| crystal | space group | theory | result |
|---|---|---|---|
| moganite (SiO2) | C2/c | r²SCAN | silicon 3p occupation number per atom 0.9; band center ε_3p − E_VBM of occupied Si states -4.51 eV; oxygen 2p occupation number per atom 5.2; band center ε_2p − E_VBM of occupied O states -2.64 eV |
| triclinic PdC10N2H10Cl6 | No. 2 | r2SCAN+rVV10 | ∂E_g/∂p -33.9 meV/GPa; calculated hydrostatic deformation potential of the gap (dE_g/dlnV) 0.41 eV; calculated dE_g^dir/d ln V 0.02 eV; bulk modulus 12.1 GPa |
| YRu2Zn20 | Fd-3m | r²SCAN | first-neighbor distance r(Ru–Zn) 2.49 Å; shortest Zn–Zn bond length 2.62 Å; first-neighbor distance r(Y–Zn) 3.04 Å |
| hexagonal LiZnGe | No. 187 | r²SCAN | intensity reflection coefficient at 450 nm 53 %; intensity reflection coefficient at 550 nm 50 %; intensity reflection coefficient at 633 nm 48 %; intensity reflection coefficient at 650 nm 47 % |